According to LDA, tetragonal SrLaFe2O6 in P4/mmm, tetragonal (in the ferromagnetic phase) has a density of states N(E) averaged over approximately E_F ± 0.2 eV of 0.318 states/eV per atom, a spin polarization around the Fermi energy of -50.26 % and a maximum spin magnetic moment on a single atom of 2.493 μ_B.